{"compound": "orthorhombic Y₂Zn₃Al", "space_group": "Imm2", "method": "r2SCAN meta-GGA", "interband ε2 (0.5 eV)": 82, "interband ε2 (0.75 eV)": 37, "interband ε2 (1 eV)": 27, "interband ε2 (1.25 eV)": 17, "interband ε2 (1.5 eV)": 12, "interband ε2 (2 eV)": 7.3}
{"compound": "rhombohedral Zr₈C₃ON₄", "space_group": "R-3m", "method": "r2SCAN meta-GGA", "interband ε2 (0.5 eV)": 60, "interband ε2 (0.75 eV)": 51, "interband ε2 (1 eV)": 31, "interband ε2 (1.25 eV)": 14, "interband ε2 (1.5 eV)": 7.9, "interband ε2 (2 eV)": 4.3}
{"compound": "rhombohedral La₄P₂Te", "space_group": "R-3m", "method": "r2SCAN+rVV10", "interband ε2 (0.5 eV)": 9.7, "interband ε2 (0.75 eV)": 11, "interband ε2 (1 eV)": 13, "interband ε2 (1.25 eV)": 11, "interband ε2 (1.5 eV)": 7.4, "interband ε2 (2 eV)": 4.7}
{"compound": "orthorhombic YPd₂Au₅", "space_group": "Pbam", "method": "r2SCAN meta-GGA", "interband ε2 (0.5 eV)": 84, "interband ε2 (0.75 eV)": 51, "interband ε2 (1 eV)": 39, "interband ε2 (1.25 eV)": 29, "interband ε2 (1.5 eV)": 23, "interband ε2 (2 eV)": 16}
{"compound": "orthorhombic HfWCr", "space_group": "Imma", "method": "r2SCAN meta-GGA", "interband ε2 (3 eV)": 18, "interband ε2 (5 eV)": 11}
{"compound": "hexagonal Sc₄SnN₂S", "space_group": "P-6m2", "method": "r2SCAN meta-GGA", "interband ε2 (0.5 eV)": 15, "interband ε2 (0.75 eV)": 20, "interband ε2 (1 eV)": 19, "interband ε2 (1.25 eV)": 34, "interband ε2 (1.5 eV)": 16, "interband ε2 (2 eV)": 11}
{"compound": "tetragonal Hf₂Ni₂Bi", "space_group": "P4/mbm", "method": "r2SCAN meta-GGA", "interband ε2 (3 eV)": 21, "interband ε2 (5 eV)": 10}
{"compound": "NbVGaC", "space_group": "P-3m1", "method": "r2SCAN meta-GGA", "interband ε2 (0.5 eV)": 42, "interband ε2 (0.75 eV)": 25, "interband ε2 (1 eV)": 31, "interband ε2 (1.25 eV)": 27, "interband ε2 (1.5 eV)": 21, "interband ε2 (2 eV)": 20}
{"compound": "rhombohedral Sc₃Rh₄Sb", "space_group": "R-3m", "method": "r2SCAN meta-GGA", "interband ε2 (3 eV)": 9.1, "interband ε2 (5 eV)": 15}
{"compound": "orthorhombic Y₂Ni₅Si₄", "space_group": "Fmmm", "method": "r2SCAN meta-GGA", "interband ε2 (0.5 eV)": 88, "interband ε2 (0.75 eV)": 40, "interband ε2 (1 eV)": 29, "interband ε2 (1.25 eV)": 15, "interband ε2 (1.5 eV)": 12, "interband ε2 (2 eV)": 8.5}
{"compound": "trigonal Y₂Au₄In₃", "space_group": "P-3m1", "method": "r2SCAN meta-GGA", "interband ε2 (3 eV)": 8.1, "interband ε2 (5 eV)": 6.3}
{"compound": "tetragonal La₂Ir₄GaGe₃", "space_group": "P-4m2", "method": "r2SCAN meta-GGA", "interband ε2 (0.5 eV)": 36, "interband ε2 (0.75 eV)": 37, "interband ε2 (1 eV)": 34, "interband ε2 (1.25 eV)": 27, "interband ε2 (1.5 eV)": 24, "interband ε2 (2 eV)": 17}
{"compound": "orthorhombic YbZn₂", "space_group": "Imma", "method": "r2SCAN meta-GGA", "interband ε2 (0.5 eV)": 93, "interband ε2 (0.75 eV)": 69, "interband ε2 (1 eV)": 45, "interband ε2 (1.25 eV)": 31, "interband ε2 (1.5 eV)": 24, "interband ε2 (2 eV)": 18}
{"compound": "MgAuAl", "space_group": "Pnma", "method": "r2SCAN meta-GGA", "interband ε2 (0.5 eV)": 85, "interband ε2 (0.75 eV)": 75, "interband ε2 (1 eV)": 53, "interband ε2 (1.25 eV)": 37, "interband ε2 (1.5 eV)": 24, "interband ε2 (2 eV)": 13}
{"compound": "tetragonal La₂MgPd₃Si₄", "space_group": "P-4m2", "method": "r2SCAN meta-GGA", "interband ε2 (0.5 eV)": 55, "interband ε2 (0.75 eV)": 25, "interband ε2 (1 eV)": 23, "interband ε2 (1.25 eV)": 18, "interband ε2 (1.5 eV)": 16, "interband ε2 (2 eV)": 16}
{"compound": "trigonal Ca₂Pd₃AuIn₂", "space_group": "P3m1", "method": "r2SCAN meta-GGA", "interband ε2 (0.5 eV)": 97, "interband ε2 (0.75 eV)": 44, "interband ε2 (1 eV)": 18, "interband ε2 (1.25 eV)": 11, "interband ε2 (1.5 eV)": 8.9, "interband ε2 (2 eV)": 7.4}
{"compound": "tetragonal Hf₅Si₃", "space_group": "I4/mcm", "method": "r2SCAN meta-GGA", "interband ε2 (3 eV)": 13, "interband ε2 (5 eV)": 12}
{"compound": "ScPtCuAu", "space_group": "I-4m2", "method": "r2SCAN meta-GGA", "interband ε2 (0.5 eV)": 0.91, "interband ε2 (0.75 eV)": 9.3, "interband ε2 (1 eV)": 15, "interband ε2 (1.25 eV)": 25, "interband ε2 (1.5 eV)": 30, "interband ε2 (2 eV)": 27}
{"compound": "hexagonal V₄GaC₂S", "space_group": "P-6m2", "method": "r2SCAN meta-GGA", "interband ε2 (0.5 eV)": 78, "interband ε2 (0.75 eV)": 51, "interband ε2 (1 eV)": 48, "interband ε2 (1.25 eV)": 29, "interband ε2 (1.5 eV)": 22, "interband ε2 (2 eV)": 18}
{"compound": "YRh2PdB", "space_group": "P4/mmm", "method": "r2SCAN meta-GGA", "interband ε2 (3 eV)": 14, "interband ε2 (5 eV)": 8.0}
{"compound": "triclinic Ba₂Ir₂As₂N", "space_group": "P-1", "method": "r2SCAN meta-GGA", "interband ε2 (3 eV)": 8.8, "interband ε2 (5 eV)": 6.2}
{"compound": "tetragonal Zr₈Pt₃Ag", "space_group": "P4/mmm", "method": "r2SCAN meta-GGA", "interband ε2 (3 eV)": 14, "interband ε2 (5 eV)": 13}
{"compound": "rhombohedral LaPdAgIn", "space_group": "R3m", "method": "r2SCAN meta-GGA", "interband ε2 (3 eV)": 9.1, "interband ε2 (5 eV)": 6.7}
{"compound": "monoclinic Cu₂SeCl₂", "space_group": "C2/c", "method": "r2SCAN meta-GGA", "interband ε2 (0.5 eV)": 19, "interband ε2 (0.75 eV)": 28, "interband ε2 (1 eV)": 13, "interband ε2 (1.25 eV)": 11, "interband ε2 (1.5 eV)": 8.0, "interband ε2 (2 eV)": 5.3}